Task: estimate the r²SCAN result for a (100) thin film of CaMgPd (about 14 Å thick, with Cd for the outermost Mg).
Answer: density of states within about 0.2 eV of the Fermi energy 0.382 states/eV per atom

Task: estimate the r²SCAN result for SrLaCu<sub>2</sub>As<sub>2</sub> (space group P-3m1).
Answer: density of states within about 0.2 eV of the Fermi energy 0.328 states/eV per atom

Task: estimate the GGA-PBEsol result for TiAu<sub>4</sub> (101) (space group I4/m) (6.7 Å film).
Answer: density of states within about 0.2 eV of the Fermi energy 0.703 states/eV per atom

Q: What does GGA-PBEsol give for Fe<sub>5</sub>CoPt<sub>4</sub> (110) (space group Pmmm) (6.5 Å film)?
A: The density of states within about 0.2 eV of the Fermi energy is 1.004 states/eV per atom, the spin polarization near E<sub>F</sub> is -56.29 % and the largest on-site spin moment is 3.048 Bohr magnetons.

Q: What does HSE give for a (110) thin film of Co<sub>2</sub>PtAl<sub>3</sub> (about 8 Å thick (on the ordered crystal's own axes), with Ga for the outermost Al)?
A: The density of states within about 0.2 eV of the Fermi energy is 0.329 states/eV per atom, the spin polarization near E<sub>F</sub> is -1.36 % and the largest on-site spin moment is 1.816 Bohr magnetons.

Task: estimate the SG4 result for TiPt<sub>7</sub> (100) (space group I4/mmm) (5.8 Å film).
Answer: density of states within about 0.2 eV of the Fermi energy 1.084 states/eV per atom

Task: estimate the LDA result for FeCr2Se4 (space group C2/m).
Answer: density of states within about 0.2 eV of the Fermi energy 0.717 states/eV per atom, spin polarization near E<sub>F</sub> 33.98 % and largest on-site spin moment 2.908 Bohr magnetons
Experiment gives it an ordered moment of 3.4 μB (monoclinic, for Fe, neutron diffraction).

Task: estimate the GGA-PBEsol result for a (10-10) thin film of Pd<sub>6</sub>Sn<sub>2</sub>Si (about 12 Å thick (on the ordered crystal's own axes)).
Answer: density of states within about 0.2 eV of the Fermi energy 0.316 states/eV per atom